Calculated properties

When MgTe2Ti in P6_3/mmc is calculated with mBEEF, the heat of formation is -0.67 eV atom⁻¹.
When SrGaBi2 in P4/mmm is calculated with r2SCAN+SOC, the heat of formation is -0.43 eV atom⁻¹.
We ran DFT-PBEsol on Al4NiRu2Ti in P4mm and found that its heat of formation is -0.59 eV atom⁻¹.
When PdRhV6 in Pm-3 is calculated with optB88-vdW, the heat of formation is -0.23 eV atom⁻¹.
We ran BLYP on CS2Sc4Se in P-1 (remark: doubtful: it includes the strain energy of another functional's geometry) and found that its heat of formation is -1.68 eV atom⁻¹.
We ran DFT-r2SCAN on ordered Sr0.5Ca0.5Ni4Sn2 in I422 and found that its heat of formation is -0.31 eV atom⁻¹.
We ran DFT-HSE06 on MnPt6Ta in P4/mmm (remark: doubtful: it includes the strain energy of another functional's geometry) and found that its heat of formation is -0.81 eV atom⁻¹.
When CuV7 in I4/mmm is calculated with MACE-MPA-0 (machine-learned potential), the heat of formation is 0.04 eV atom⁻¹.
We ran rev-vdW-DF2 on V2NbSe4Te2 in P-6m2 and found that its heat of formation is -0.57 eV atom⁻¹.
When Ta2Te9 in C2/c is calculated with rev-vdW-DF2, the heat of formation is -0.17 eV atom⁻¹.
We ran MACE-MPA-0 (machine-learned potential) on ordered ZnSe0.125Te0.875 in Fmm2 and found that its heat of formation is -0.52 eV atom⁻¹.
We ran DFT-r2SCAN on InGa3Sb3As in R3m and found that its heat of formation is -0.27 eV atom⁻¹.